{"formula": "Ta-Cu compound TaCu", "sg": "P4/nmm", "case": "(001) surface plane, 15.1 Å thick", "xc": "AM05", "remark": "doubtful: it includes the strain energy of another functional's geometry", "surface energy γ [J m⁻²]": 3.64}
{"formula": "Pb3CdSeTe3", "sg": "Amm2", "case": "(010) surface, 22.0 Å film", "xc": "r²SCAN", "remark": "doubtful: the cell's symmetry or starting geometry may have kept it from a lower structure", "surface energy γ [J m⁻²]": 0.40}
{"formula": "AuAsTe", "sg": "P2₁/c", "case": "(100) surface plane, 12.3 Å thick", "xc": "PET-MAD-S 1.6 (machine-learned potential)", "surface energy γ [J m⁻²]": 0.43}
{"formula": "SrAuGa2Sn", "sg": "Imm2", "case": "(100) surface, 6.5 Å film", "xc": "PET-MAD-S 1.6 (machine-learned potential)", "surface energy γ [J m⁻²]": 0.72}
{"formula": "barium copper phosphide BaCu₂P₂", "sg": "P4/nmm", "case": "(100) surface plane, 4.2 Å thick", "xc": "r²SCAN", "surface energy γ [J m⁻²]": 0.66}
{"formula": "Ta-Al compound Ta₂Al₃", "sg": "Fdd2", "case": "(100) surface plane, 9.1 Å thick", "xc": "EAM (force field)", "surface energy γ [J m⁻²]": 0.87}
{"formula": "In-Sn compound In₅Sn", "sg": "R32", "case": "(101̄0) surface plane, 6.6 Å thick", "xc": "GGA-PBEsol", "surface energy γ [J m⁻²]": 0.44}
{"formula": "cesium magnesium bromide CsMgBr₃", "sg": "P6₃/mmc", "case": "(101̄0) surface plane, 13.1 Å thick", "xc": "HISS", "remark": "doubtful: it includes the strain energy of another functional's geometry", "surface energy γ [J m⁻²]": 0.08}
{"formula": "BeTl₂GeTe₄", "sg": "I4̄2m", "case": "(001) surface plane, 16.4 Å thick", "xc": "HSE", "surface energy γ [J m⁻²]": 0.46}
{"formula": "Pb₃S₂Se", "sg": "Immm", "case": "(100) surface plane, 4.2 Å thick", "xc": "LAK", "remark": "doubtful: it includes the strain energy of another functional's geometry", "surface energy γ [J m⁻²]": 0.21}
{"formula": "IrNi", "sg": "I41/amd", "case": "(001) surface, 9.3 Å film", "xc": "r2SCAN+rVV10", "remark": "doubtful: it includes the strain energy of another functional's geometry", "surface energy γ [J m⁻²]": 3.51}
{"formula": "MgSc4Ag5", "sg": "P4/mmm", "case": "(101) surface, 9.8 Å film", "xc": "vdW-DF3-opt2", "remark": "doubtful: it includes the strain energy of another functional's geometry", "surface energy γ [J m⁻²]": 1.51}
{"formula": "Zr-V-Ga compound ZrV₂Ga₄", "sg": "I4/mmm", "case": "(101) surface plane, 8.0 Å thick", "xc": "r²SCAN", "surface energy γ [J m⁻²]": 1.63}
{"formula": "hafnium tantalum silicide HfTaSi", "sg": "P4/nmm", "case": "(100) surface plane, 11.3 Å thick", "xc": "SCAN+rVV10", "surface energy γ [J m⁻²]": 2.82}
{"formula": "rubidium manganese phosphide RbMnP", "sg": "P4/nmm", "case": "(100) surface plane, 13.4 Å thick", "xc": "GGA-PBEsol", "surface energy γ [J m⁻²]": 0.68}
{"formula": "Li-Tb-Bi compound Li₃TbBi₂", "sg": "P3̄m1", "case": "(101̄0) surface plane, 8.0 Å thick", "xc": "r²SCAN", "surface energy γ [J m⁻²]": 0.86}